Simulation summary

Compound	System	Functional	Remark	Result
trivalent Si center back-bonded to two Si atoms and one O atom near the Si(001)/Al₂O₃ interface	0.6 Å into the Si from interface 2, the lower (001) face of Si against Al2O3, total charge 0, reaction: Si• + NH3 → Si-NH2 + H	r2SCAN+rVV10	one path at one site in one model; the bonds that change differ from those named; the released atom ends up bonded, not free; not checked against measurements	energy of the transition state relative to the neutral dangling bond alone and NH3 in the gas 0.30 eV; energy of the final state relative to the neutral dangling bond alone and NH3 in the gas -0.71 eV
threefold-coordinated Si with two O and one Si neighbours and an unpaired dangling bond, near the SiO₂/Si(111) interface	1.4 Å into the amorphous SiO2 from interface 1, total charge 0, reaction: Si• + NH3 → Si-NH2 + H	HSE06 hybrid DFT	one path at one site in one model; the bonds that change differ from those named; the released atom ends up bonded, not free; only one step of a longer route, starting from an intermediate; not checked against measurements	energy of the transition state relative to the neutral dangling bond alone and NH3 in the gas -0.27 eV
a Ga dangling bond (backed by three N) near the interface of HfO2 on GaN(0001)	0.7 Å into the GaN from interface 1, the Ga face, (0001), of GaN against HfO2, total charge 0, reaction: Ga• + NH3 → Ga-NH2 + H	RPBE	one path at one site in one model; the released atom ends up bonded, not free; not checked against measurements	energy of the transition state relative to the neutral dangling bond alone and NH3 in the gas 2.18 eV
interfacial Ge dangling bond (Si₂Ge back-bonds) at SiO₂ on unstrained Si₀.₅Ge₀.₅(001)	0.5 Å into the Si0.5Ge0.5 from interface 2, total charge 0, reaction: Ge• + NH3 → Ge-NH2 + H	LC-ωPBE	one path at one site in one model; the bonds that change differ from those named; the released atom ends up bonded, not free; not checked against measurements	energy of the transition state relative to the neutral dangling bond alone and NH3 in the gas 1.26 eV; energy of the final state relative to the neutral dangling bond alone and NH3 in the gas 0.56 eV
a Ga dangling bond (backed by two As and one O) near the interface of Al2O3 on cation-terminated In0.5Ga0.5As(001)	0.5 Å into the In0.5Ga0.5As from interface 1, the upper cation-terminated (001) face of In0.5Ga0.5As against Al2O3, total charge 0, reaction: among the atoms of Ga• + NH3, a step that breaks N-H and forms Ga-H and Al-O	HISS	one path at one site in one model; a more direct path may be much lower; an end point may not be fully relaxed; not checked against measurements	energy of the transition state relative to the neutral dangling bond alone and NH3 in the gas 1.51 eV